First-principles data

Task: estimate the optB86b-vdW result for Hf2WCr3 intermetallic in R-3m, #166.
Answer: density of states within about 0.4 eV of the Fermi energy 0.693 states/eV per atom

Task: estimate the r²SCAN+rVV10 result for ScRh2Sn intermetallic in P4/mmm, #123.
Answer: density of states within about 0.4 eV of the Fermi energy 0.542 states/eV per atom

Q: What does TM give for V_Te× (next to 6 In) in In2Ga2STe3 in R3m, #160 (supercell of 32 atoms)?
A: The density of states within about 0.4 eV of the Fermi energy is 0.362 states/eV per atom.

Q: What does DFT (LDA) give for antiperovskite Cr3GaN in Pm-3m?
A: The density of states within about 0.4 eV of the Fermi energy is 1.085 states/eV per atom.

Q: What does DFT-r2SCAN give for Zn_Ga (10-fold site) in ScFeGa3 intermetallic in Pm-3m, #221 (1-in-18 replacement)?
A: The density of states within about 0.4 eV of the Fermi energy is 0.481 states/eV per atom, the spin polarisation near the Fermi level is -27.12 %, the total magnetization of the cell is 10.76 μB and the largest on-site spin moment is 2.120 μB.

Q: What does r²SCAN+SOC give for TiNb2Pt intermetallic in P4_2/mmc, #131?
A: The density of states within about 0.4 eV of the Fermi energy is 0.801 states/eV per atom.

Task: estimate the DFT-HSE06 result for Ti_Sc (next to 10 Cu and 8 Ni) in Sc2Ni5Cu5 intermetallic in Pmmm, #47 (1-in-4 replacement).
Answer: density of states within about 0.4 eV of the Fermi energy 0.486 states/eV per atom

Q: What does r²SCAN+rVV10+SOC give for V_Ir× in Sc4IrZn3 intermetallic in P4/mmm, #123 (supercell of 32 atoms)?
A: The density of states within about 0.4 eV of the Fermi energy is 0.584 states/eV per atom.

Q: What does rVV10 give for tantalum tungsten molybdenum sulfide (TaWMo2S8) in Pm, #6?
A: The density of states within about 0.4 eV of the Fermi energy is 0.264 states/eV per atom.

Task: estimate the HSE12 result for scandium bismuth ruthenium oxide (ScBiRu2O6) in R3, #146 (remark: doubtful: the average over energy may be far from the value at the Fermi level itself, and can even change the other way).
Answer: density of states within about 0.4 eV of the Fermi energy 0.218 states/eV per atom

Q: What does DFT-r2SCAN give for Lu_Sn in L12 Ni3Sn in Pm-3m, #221 (1-in-8 replacement)?
A: The density of states within about 0.4 eV of the Fermi energy is 0.814 states/eV per atom.

Task: estimate the DFT-PBEsol result for V_Al× in Sr3Ga3Al2 intermetallic in P2_1/m, #11 (supercell of 32 atoms).
Answer: density of states within about 0.4 eV of the Fermi energy 0.478 states/eV per atom

Task: estimate the DFT-HSE06 result for Zr substituting for V in VSiSb in P4/nmm (1 in 8).
Answer: density of states within about 0.4 eV of the Fermi energy 0.227 states/eV per atom

Q: What does HISS give for Ni substituting for Co in TaNbRu5Co in P4/mmm (1 in 4)?
A: The density of states within about 0.4 eV of the Fermi energy is 0.762 states/eV per atom.

Task: estimate the DFT-r2SCAN result for V_Ga× in BaZn3Ga4 intermetallic in P4/mmm, #123 (supercell of 32 atoms).
Answer: density of states within about 0.4 eV of the Fermi energy 0.400 states/eV per atom

Q: What does DFT-PBEsol give for WP2 in Cmc21?
A: The density of states within about 0.4 eV of the Fermi energy is 0.184 states/eV per atom.